Calculated properties

At the r2SCAN with independent particles and G0W0's gap, where absorption reaches 1 per μm level, Ba(NH2)2 (space group C2/m) (gap: G0W0, wavelength: 589, thickness: 500) shows a photon energy at which absorption reaches 1 per μm of 4.78 eV. At the r2SCAN+U with independent particles and HSE06's gap, where absorption reaches 1 per μm level, MnHfF6 (space group Pmn2_1) (gap: HSE06, wavelength: 589, thickness: 500) (remark: by direct transitions alone, 0.09 eV above the indirect gap) shows a photon energy at which absorption reaches 1 per μm of 7.08 eV. According to r2SCAN with independent particles and HSE06's gap, where absorption reaches 1 per μm, CaTa2O6 (calcium metatantalate) (space group Pmc2_1) (gap: HSE06, wavelength: 589, thickness: 500) has a photon energy at which absorption reaches 1 per μm of 4.88 eV. At the r2SCAN with independent particles and HSE06's gap, where absorption reaches 1 per μm level, LuYTaVO8 (space group I-4) (gap: HSE06, wavelength: 589, thickness: 500) shows a photon energy at which absorption reaches 1 per μm of 4.51 eV. At the r2SCAN with independent particles and G0W0's gap, where absorption reaches 1 per μm level, Cs2NaInH6 (space group Fm-3m) (gap: G0W0, wavelength: 589, thickness: 500) (remark: by direct transitions alone, 1.73 eV above the indirect gap) shows a photon energy at which absorption reaches 1 per μm of 5.00 eV. According to r2SCAN with independent particles and HSE06's gap, where absorption reaches 1 per μm, BaIn2Se4 (space group P4/nbm) (gap: HSE06, wavelength: 589, thickness: 500) (remark: by direct transitions alone, 0.39 eV above the indirect gap) has a photon energy at which absorption reaches 1 per μm of 2.88 eV. According to r2SCAN+U with independent particles and HSE06's gap, where absorption reaches 1 per μm, NaMgFeF6 (space group P-31c) (gap: HSE06, wavelength: 589, thickness: 500) has a photon energy at which absorption reaches 1 per μm of 5.63 eV. According to r2SCAN+rVV10 with independent particles and G0W0's gap, where absorption reaches 1 per μm, spinel magnesium scandium selenide (space group Fd-3m) (gap: G0W0, wavelength: 480, thickness: 500) (remark: 0.33 eV above the gap) has a photon energy at which absorption reaches 1 per μm of 3.04 eV. According to r2SCAN with independent particles and r2SCAN's gap, where absorption reaches 1 per μm, ZrS3 (zirconium trisulphide) (space group P2_1/m) (gap: own, wavelength: 589, thickness: 500) (remark: 0.43 eV above the gap) has a photon energy at which absorption reaches 1 per μm of 1.93 eV. At the r2SCAN+rVV10 with independent particles and HSE06's gap, where absorption reaches 1 per μm level, Zr2IBr3 (space group P3m1) (gap: HSE06, wavelength: 589, thickness: 500) (remark: by direct transitions alone, 0.92 eV above the indirect gap) shows a photon energy at which absorption reaches 1 per μm of 1.52 eV. At the r2SCAN with independent particles and HSE06's gap, where absorption reaches 1 per μm level, Cs2KMoF6 (space group Fm-3m) (gap: HSE06, wavelength: 589, thickness: 500) (remark: by direct transitions alone, 0.11 eV above the indirect gap) shows a photon energy at which absorption reaches 1 per μm of 4.51 eV. At the r2SCAN+rVV10 with independent particles and HSE06's gap, where absorption reaches 1 per μm level, PbSn3O8 (space group Pmn2_1) (gap: HSE06, wavelength: 450, thickness: 500) (remark: 0.63 eV above the gap) shows a photon energy at which absorption reaches 1 per μm of 2.32 eV. At the r2SCAN+rVV10 with independent particles and HSE06's gap, where absorption reaches 1 per μm level, Cu2HgI4 (cuprous mercuric iodide) (space group I-42m) (gap: HSE06, wavelength: 1550, thickness: 500) shows a photon energy at which absorption reaches 1 per μm of 1.65 eV. At the r2SCAN+rVV10 with independent particles and HSE06's gap, where absorption reaches 1 per μm level, CuPt-ordered Ga2AsP (gap: HSE06, wavelength: 589, thickness: 500) shows a photon energy at which absorption reaches 1 per μm of 2.17 eV. According to r2SCAN+rVV10 with independent particles and HSE06's gap, where absorption reaches 1 per μm, Cs2SnI6 (space group Fm-3m) (gap: HSE06, wavelength: 589, thickness: 500) has a photon energy at which absorption reaches 1 per μm of 1.26 eV. At the r2SCAN+rVV10 with independent particles and HSE06's gap, where absorption reaches 1 per μm level, LiAuS (space group Cmme) (gap: HSE06, wavelength: 589, thickness: 500) (remark: by direct transitions alone, 0.80 eV above the indirect gap) shows a photon energy at which absorption reaches 1 per μm of 2.83 eV. At the r2SCAN with independent particles and HSE06's gap, where absorption reaches 1 per μm level, LiBO2 (lithium metaborate) (space group P2_12_12_1) (gap: HSE06, wavelength: 193, thickness: 500) (remark: by direct transitions alone, 0.48 eV above the indirect gap) shows a photon energy at which absorption reaches 1 per μm of 10.37 eV. At the r2SCAN with independent particles and HSE06's gap, where absorption reaches 1 per μm level, LaB3O6 (space group C2/c) (gap: HSE06, wavelength: 589, thickness: 500) shows a photon energy at which absorption reaches 1 per μm of 7.43 eV. At the r2SCAN with independent particles and HSE06's gap, where absorption reaches 1 per μm level, NaZnP (space group P4/nmm) (gap: HSE06, wavelength: 589, thickness: 500) (remark: 0.53 eV above the gap) shows a photon energy at which absorption reaches 1 per μm of 2.26 eV. According to r2SCAN+rVV10 with independent particles and HSE06's gap, where absorption reaches 1 per μm, Au2IBr (space group Cmme) (gap: HSE06, wavelength: 589, thickness: 500) (remark: by direct transitions alone, 0.60 eV above the indirect gap) has a photon energy at which absorption reaches 1 per μm of 2.82 eV. According to r2SCAN with independent particles and HSE06's gap, where absorption reaches 1 per μm, RbCd(CO3)F (space group P-6c2) (gap: HSE06, wavelength: 589, thickness: 500) has a photon energy at which absorption reaches 1 per μm of 5.80 eV. According to r2SCAN+rVV10 with independent particles and HSE06's gap, where absorption reaches 1 per μm, PtBr4 (platinic bromide) (space group I4_1/a) (gap: HSE06, wavelength: 589, thickness: 500) has a photon energy at which absorption reaches 1 per μm of 2.13 eV. At the r2SCAN+rVV10 with independent particles and HSE06's gap, where absorption reaches 1 per μm level, Na2MgIn2S5 (space group R3m) (gap: HSE06, wavelength: 589, thickness: 500) (remark: by direct transitions alone, 1.53 eV above the indirect gap) shows a photon energy at which absorption reaches 1 per μm of 2.70 eV.